Simulation summary

Formula; Symmetry; Case; Functional; Remark; Surface energy [J/m²]
Hf1 Pt1 Si2 (100); No. 31; 8.2 Å film; DFT-LDA; doubtful: it includes the strain energy of another functional's geometry; 1.46